DFT results

GaBiS4 [No. 65] was studied in MACE-MPA-0 (machine-learned potential), where its lowest optical phonon at the zone centre (negative if imaginary) equals -59.17 cm⁻¹.

orthorhombic potassium aluminate (+1.6% biaxial strain in the (001) plane, other dimensions held) was studied in DD-r²SCANH, where its calculated band gap equals 7.94 eV.

Within SOGGA, In7GaN5As3 [No. 156] is found to have a calculated band gap of 0.00 eV.

Sc2Ti2CdSb [No. 107] was studied in SevenNet-l3i5 (machine-learned potential), where its lowest optical phonon at the zone centre (negative if imaginary) equals 64.68 cm⁻¹.

Y2Co2CIn2 [No. 12] (at 2.5 GPa) was studied in DFT (PBEsol), where its density of states within about 0.2 eV of the Fermi level equals 0.648 states/eV per atom.

WRh [No. 38] was studied in DFT (PBEsol), where its density equals 16.34 g/cm³, its mean distance to the nearest neighbour equals 2.677 Å, its lattice constant a equals 2.732 Å, its lattice constant b equals 13.45 Å, its lattice constant c equals 4.757 Å and its mean distance from the W site to its first shell of neighbours equals 2.730 Å.

RhCo2Ni [Pmm2] was studied in DFT (LDA), where its density of states within about 0.2 eV of the Fermi level equals 1.112 states/eV per atom, its mean Fermi velocity equals 2.693 10⁵ m/s, its spin polarisation near the Fermi level equals -26.19 %, its largest spin moment on one atom equals 1.653 μB, its magnetocrystalline anisotropy (positive for an easy axis) equals -0.040 meV/atom and its magnetocrystalline anisotropy per volume (positive for an easy axis) equals -0.587 MJ/m³.

P4SeO7 [No. 2] (at 2 GPa) was studied in Hartree-Fock, where its calculated band gap equals 11.10 eV.

Within WC, LuCr2AlO6 [No. 146] is found to have a net magnetic moment of 0.60 μB per atom.

Within DFT (r2SCAN), NpNi2Ge2 [I4/mmm] is found to have a volume of 16.1 Å³ per atom.

Within DFT (r2SCAN), CdGa3 [No. 65] (+2% uniaxial strain along [010], other dimensions held) is found to have a mean distance to the nearest neighbour of 2.913 Å, a shortest distance from Ga to its first shell of neighbours of 2.913 Å and a longest distance from Ga to its first shell of neighbours of 3.153 Å.

Within r²SCAN+D3(BJ), VSn2TaTe7Se [No. 6] (at 8 GPa) is found to have a lattice constant a of 7.110 Å, a lattice constant b of 3.613 Å, a lattice constant c of 11.54 Å, a density of 8.084 g/cm³, a mean distance to the nearest neighbour of 2.668 Å and a shortest distance from Ta to its first shell of neighbours of 2.709 Å.